Simulation summary

| formula | symmetry | measured | method | result |
|---|---|---|---|---|
| C15 NbCr₂ | Fd-3m | - | revPBE+D3 | spin moment per Nb atom 0.00 μB; spin moment per Cr atom 0.00 μB |
| CrSi | P2₁3 | a = 4.629 Å (B20 (FeSi type), X-ray diffraction) | HSE06+D3 | lattice constant a 4.581 angstrom |